Calculated properties

[r2SCAN] herzenbergite (tin(II) sulfide), molybdenum on the tin site (Mo_{Sn}), 1 in 16 (remark: doubtful: the moment doesn't fit the electron count, so bands are partly filled on this k-mesh): total spin moment per cell = 3.678 μ_B, maximum site-projected spin moment = 2.409 μ_B
[HSE06] RuAgCuO4 in Imma, iridium on the ruthenium site (Ir_{Ru}), 1 in 4 (remark: doubtful): total spin moment per cell = 7 μ_B, maximum site-projected spin moment = 2.072 μ_B
[HSE06] TiSiC2 in P-4m2, nitrogen on the carbon site (N_{C}), 1 in 16 (remark: doubtful): total spin moment per cell = 0.000 μ_B, maximum site-projected spin moment = 0.000 μ_B
[r2SCAN] PbCd7S8 in Amm2, neutral Cd vacancy (site 3 of 4), 32-atom cell (remark: doubtful): total spin moment per cell = 0.111 μ_B, maximum site-projected spin moment = 0.022 μ_B
[LDA] zincblende beryllium selenide in F-43m, ruthenium on the beryllium site (Ru_{Be}), 1 in 27: total spin moment per cell = 1.999 μ_B, maximum site-projected spin moment = 1.209 μ_B
[r2SCAN] In2AlPAs2 in P3m1, germanium on the aluminum site (Ge_{Al}) (next to 1 As and 3 P), 1 in 8 (remark: doubtful: the moment doesn't fit the electron count, so bands are partly filled on this k-mesh): total spin moment per cell = 0.556 μ_B, maximum site-projected spin moment = 0.097 μ_B
[HISS] TiV2NbO8 in Pm, fluorine on the oxygen site (F_{O}) (site 4 of 8), 1 in 16: total spin moment per cell = 6.998 μ_B, maximum site-projected spin moment = 1.472 μ_B
[PBEsol] Na4UO5 in I4/m, neutral O vacancy (5-fold site), 40-atom cell: total spin moment per cell = 2 μ_B
[PBEsol+U] α-Cu3V2O8 in P-1, B substituting for Cu (5-fold site), 1 in 6: total spin moment per cell = 3.999 μ_B, maximum site-projected spin moment = 0.703 μ_B
[r2SCAN] SnF3 in C2/c, oxygen on the fluorine site (O_{F}) (site 1 of 3), 1 in 36: total spin moment per cell = 1.002 μ_B, maximum site-projected spin moment = 0.400 μ_B
[r2SCAN] Ga2Al4AsSb5 in C2, neutral antisite antimony on the aluminum sublattice (Sb_{Al}) (next to 4 Sb), 36-atom cell: total spin moment per cell = 0.000 μ_B, maximum site-projected spin moment = 0.000 μ_B
[r2SCAN] Sr2CuO2Cl in R-3m, nitrogen on the oxygen site (N_{O}), 1 in 8: total spin moment per cell = 1 μ_B, maximum site-projected spin moment = 0.436 μ_B